Calculated properties

formula & symmetry & system & functional & remark & result \\
\hline
Fm-3m HfN(100) on Pm-3m HoRh(100) & - & - & r²SCAN+rVV10 & - & interface separation energy 3.38 J m-2; shortest film–substrate distance 2.15 Å; contact potential difference Φ(HfN) − Φ(HoRh) -1.98 eV \\
tetragonal In(101)/orthorhombic BiInO$_3$(100) interface & - & - & r²SCAN+rVV10 & this method failed a lab check: work of separation & interface separation energy 0.849 J m-2 \\
tetragonal La$_2$BiO$_2$(101)/cubic GeTe(111) interface & - & - & r²SCAN+rVV10 & - & shortest film–substrate distance 3.20 Å; interface dipole Δ -2.27 eV \\
cubic NaBr(100)/tetragonal Ca$_4$Bi$_2$O(001) heterointerface & - & - & r²SCAN+rVV10 with HSE06 band edges & - & valence band offset ΔE$_v$ (positive if lower in Ca$_4$Bi$_2$O) -4.04 eV; conduction band offset ΔE$_c$ (positive if lower in Ca$_4$Bi$_2$O) 0.370 eV \\
Ca3Hg & Pnma & (101) surface & r2SCAN & - & surface energy per unit area 0.59 J m-2 \\
cubic Rh(110)/orthorhombic CaTiO$_3$(100) interface & - & - & r²SCAN+rVV10 & - & shortest film–substrate distance 2.03 Å; interface dipole Δ 0.355 eV \\
cubic Cu(100)/tetragonal PbTiO$_3$(100) & - & - & r²SCAN+rVV10 with HSE06 band edges & this method failed a lab check: a barrier's change between two metals on one substrate & electron Schottky barrier 0.419 eV; hole Schottky barrier 2.44 eV \\
AlPd electrode on a-Al$_2$O$_3$ & - & - & r2SCAN & a learned potential made the glass; this method failed a lab check: effective work function on HfO₂ & effective metal work function 4.13 eV \\
Fe-Ni compound Fe$_5$Ni$_4$ & I4/mmm & - & r2SCAN & - & maximum local magnetic moment 3.00 μ_B; J$_s$ 1.95 T; Fermi-level spin polarization magnitude 32 %; energetic preference for ferromagnetism over the lowest-lying alternative ordering 103 meV per magnetic atom \\
P-3m1 Ta2C(0001) on R-3m GaGeTe(0001) & - & - & r²SCAN+rVV10 with HSE06 band edges & this method failed a lab check: a barrier's change between two metals on one substrate & electron Schottky barrier 0.422 eV; hole Schottky barrier 0.382 eV \\
Ibam SiS2(010) on R3m GeTe(11-20) & - & - & r²SCAN+rVV10 & - & interface separation energy 0.185 J m-2; shortest film–substrate distance 3.55 Å; interface dipole Δ -0.116 eV \\
orthorhombic Ba$_3$GeO(010)/cubic SrTiO$_3$(100) interface & - & - & r²SCAN+rVV10 & - & interface separation energy 1.63 J m-2; shortest film–substrate distance 1.80 Å; interface dipole Δ -2.00 eV \\